First-principles data

LiAgSe [Cmme] / MACE-MPA-0 (machine-learned potential) / compression modulus 32 GPa
ZnAg3 [Pmmm] / SevenNet-0 (machine-learned potential) / compression modulus 88 GPa
GaIn₅N₅As [P3m1] / GGA-PBEsol / compression modulus 113 GPa
Ti₂HfN [Cmmm] / GGA-PBEsol / compression modulus 157 GPa
SnCoLa₃ [Pm-3m] / HSE06 hybrid DFT / compression modulus 53 GPa
SnMgF₆ [Fm-3m] / PET-MAD-S 1.6 (machine-learned potential) / compression modulus 81 GPa
SnGe5S2Te4 [Cm] / GGA-PBEsol / compression modulus 44 GPa
LaIn2AuO6 [P-1] / GGA-PBEsol / compression modulus 125 GPa
HfCd₂O₄ [C2/m] / SevenNet-l3i5+D3(BJ) (machine-learned potential) / compression modulus 90 GPa
Cu₂HfTiGe₄ [P4mm] / GGA-PBEsol / compression modulus 132 GPa
Mg3Cd3Pt4Au2 [I4/mmm] / GGA-PBEsol / compression modulus 134 GPa
Zn₂Hg₃Te₅ [Imm2] / GGA-PBEsol / compression modulus 45 GPa
Hf₂TiO₆ [P-31m] / SevenNet-0 (machine-learned potential) / compression modulus 201 GPa
Ti₂Ta₂CN₃ [Pm] / MACE-MPA-0 (machine-learned potential) / compression modulus 292 GPa
NbTa₂S₆ [Cm] / rVV10 / compression modulus 53 GPa
ZnAg₂Sr [R3m] / GGA-PBEsol / compression modulus 46 GPa
Ta₃AsP₂ [Fdd2] / GGA-PBEsol / compression modulus 210 GPa
Zr₃ON [R32] / SevenNet-0 (machine-learned potential) / compression modulus 152 GPa
NiO₂F₂ [P-1] / rVV10 / compression modulus 36 GPa
Hf3Zr5Al4 [Cm] / PET-OMat-S (machine-learned potential) / compression modulus 90 GPa
Li2InGaO4 [I-4] / MACE-MPA-0 (machine-learned potential) / compression modulus 83 GPa
LaMg₃Ca₂ [P4/mmm] / SevenNet-0 (machine-learned potential) / compression modulus 26 GPa
Bi₂SbS [R-3m] / GGA-PBEsol / compression modulus 63 GPa
Sn₂BaN₂ [R-3m] / rev-vdW-DF2 / compression modulus 51 GPa
SnIn₂Si₃O₁₁ [P1] / HSE06+D3(BJ) / compression modulus 58 GPa
In₂BNSb₂ [Cm] / GGA-PBEsol / compression modulus 67 GPa
Cu₅Cr [Cmmm] / GGA-PBEsol (remark: doubtful: it relaxed to a cell whose proportions differ from the given one's by over 8%) / compression modulus 154 GPa
Ga₂InYN₄ [I-4] / PET-OMat-S (machine-learned potential) / compression modulus 134 GPa
RuLu₂P [Amm2] / GGA-PBEsol / compression modulus 115 GPa
BaCsSbBr₆ [P312] / PET-OMAD-S (machine-learned potential) / compression modulus 8 GPa
CdHg4S4Se [R3m] / PET-MAD-S 1.6 (machine-learned potential) / compression modulus 53 GPa
TiTaWAl [P4mm] / PET-OMat-S (machine-learned potential) / compression modulus 166 GPa